DFT results

At the r²SCAN level, PtGd₂ (space group Pnma) shows a colour parameter L* of 74, a CIELAB a* (+ red, − green) of 3, a b* (CIELAB color) of 9 and a CIELAB chroma C* of 9.
At the r²SCAN level, HfZrO (space group P3m1) shows a K0 of 180 GPa.
According to r2SCAN shifted to the HSE06 gap + spin-orbit coupling, ScCuPbS₃ (space group Cmcm) has a refractive index for 589 nm light polarised parallel to the a-axis of 3.63, a refractive index along the b axis at 589 nm of 3.53 and a c-axis refractive index at 589 nm of 3.58.
According to r2SCAN+U, SFMO (space group C2/m) has a saturation magnetization of 0.38 T and a spin polarization P at the Fermi energy of -100 %. As measured, Sr2FeMoO6 (orthorhombic) has a saturation magnetisation of 0.25 T.
According to r2SCAN+U shifted to the HSE06 gap, VAl₂La₃O₉ (space group C2/m) has a principal refractive index at 589 nm (37° from a) of 2.10, a refractive index along the b axis at 589 nm of 2.14 and an index of refraction at 589 nm for light polarized 38° from the c-axis of 2.14.
According to r2SCAN+rVV10 shifted to the HSE06 gap, ZnCdCl₄ (space group C2/m) has a n(589 nm) for E ⊥ bc of 1.86, a refractive index along the b axis at 589 nm of 1.91 and a c-axis refractive index at 589 nm of 1.92.
According to r²SCAN, strontium gadolinium tantalate (space group C2/m) has a NV (300 K) of 7.1e+19 per cm³, a VB1–VB2 splitting in the spin channel of the VBM of 0.00 eV and a depth of the opposite-spin valence-band top below the VBM of 0.26 eV.
At the r²SCAN level, GaMoTa₂ (space group P4/mmm) shows an unscreened Drude plasma frequency ħω_p of 4.36 eV, a minimum unscreened plasma energy over polarizations of 3.91 eV, a lowest plasmon energy of 21.21 eV, a solar absorptance αs (opaque) of 42 %, a T_vis of a 10 nm film of 17 % and a width of the hyperbolic frequency range of 0.00 eV.
At the r²SCAN level, Li7In2 (space group P-3m1) shows a Drude plasma energy ħΩ_p of 5.53 eV, a Fermi-surface rms average of vF of 6.99 ×10⁵ m/s, a figure of merit ρ0λ of 12.0 ×10⁻¹⁶ Ω m², a plasma frequency along the direction where it is lowest of 4.92 eV, a maximum plasma energy ħω_p of 5.81 eV and a resistivity–mean free path product along the best axis of 11.2 ×10⁻¹⁶ Ω m².
According to r²SCAN, Ba2Cu2In (space group C2/c) has an interband part of Im ε(ω) at a photon energy of 0.5 eV of 62, an interband part of Im ε(ω) at a photon energy of 0.75 eV of 43, an interband part of Im ε(ω) at a photon energy of 1 eV of 41, an interband part of Im ε(ω) at a photon energy of 1.25 eV of 35, an interband part of Im ε(ω) at a photon energy of 1.5 eV of 24 and an interband part of Im ε(ω) at a photon energy of 2 eV of 12.
At the r2SCAN+rVV10 shifted to the HSE06 gap level, C13H12Br2N2Zn (space group P-1) shows a calculated absorption onset relative to the band gap of 0.05 eV, a direct absorption onset at α = 10 μm⁻¹ of 2.58 eV, an absorption coefficient at 589 nm from direct transitions of 0.00 per μm and a η_max of an ideal 0.5 μm thick solar cell (direct transitions only) of 11.3 %.
According to r²SCAN, AuAsF6 (space group Ia-3) has a main component Vzz of the EFG tensor at As of -0.16 ×10²¹ V/m², an EFG asymmetry parameter η at the As site of 0.00, a size of the As NMR quadrupolar coupling CQ of 1.20 MHz, a maximum arsenic nuclear quadrupole resonance (NQR) frequency of 0.600 MHz, a main component Vzz of the EFG tensor at F of 20.8 ×10²¹ V/m² and an EFG asymmetry parameter η at the F site of 0.09.
At the r²SCAN level, GaPd₄Y₂Ge₃ (space group P4̄m2) shows a ρλ product along the least favorable axis of 20.1 ×10⁻¹⁶ Ω m².
At the r²SCAN level, RaLiH₃ (space group Pm3̄m) shows a calculated smallest same-k valence-to-conduction gap with SOC of 3.76 eV.
At the r²SCAN level, BiPbSbO₆ (space group P3̄1c) shows a formation energy of -1.3 eV atom⁻¹.
According to r²SCAN, AlCo₅Sc₂B₂ (space group P4/mbm) has a ρλ product along the least favorable axis of 74.8 ×10⁻¹⁶ Ω m² and a transport spin polarization Pt of -15 %.
According to r²SCAN, RhPd2Pt3 (space group P4/mmm) has an abs(m_spin) on Rh (SOC) of 0.93 μB, an abs(m_spin) on Pd (SOC) of 0.21 μB and a total spin magnetization with SOC of 2.10 μB per formula unit.
According to r²SCAN, Cu4BiP10 (space group R3m) has an elastic stiffness C11 of 151 GPa, an elastic stiffness C12 of 52.0 GPa, an elastic stiffness C13 of 45.0 GPa, an elastic stiffness C33 of 198 GPa, an elastic stiffness C44 of 54.8 GPa and an elastic stiffness C14 of 18.4 GPa.
According to r²SCAN, Ga₅ZnMg₂ (space group Pbam) has a g(EF) of 0.32 per eV per atom.
According to r2SCAN+U, Rh2O3(II)-type ferric oxide has a c-axis hole effective mass of 1.4 mₑ, an effective mass of holes in the b direction of 2.1 mₑ and an a-axis hole mass mh,a of 3.0 mₑ.
According to r2SCAN+rVV10, Bi₄Ag₃PdBa₂ (space group P4̄m2) has a minimum Ag–Bi interatomic distance of 2.79 Å, a minimum Pd–Bi interatomic distance of 2.84 Å and a minimum Ba–Pd interatomic distance of 3.68 Å.
According to r²SCAN, AgAlSeS (space group I212121) has a K0 of 63 GPa.
At the r2SCAN+U level, V₃Mg₂Ca₃O₁₂ (space group I4₁/acd) shows an elastic stiffness C11 of 215 GPa, an elastic stiffness C12 of 71.4 GPa, an elastic stiffness C13 of 66.0 GPa, an elastic stiffness C33 of 216 GPa, an elastic stiffness C44 of 54.5 GPa and an elastic stiffness C66 of 56.6 GPa.
At the r²SCAN level, Cu₆Y₂Ca (space group P6/mmm) shows an Y 4d PDOS per atom integrated over occupied states of 2.2, a barycentre of the filled part of the Y 4d band referenced to the Fermi energy of -2.38 eV, a Cu 3d PDOS per atom integrated over occupied states of 9.8 and a barycentre of the filled part of the Cu 3d band referenced to the Fermi energy of -3.18 eV.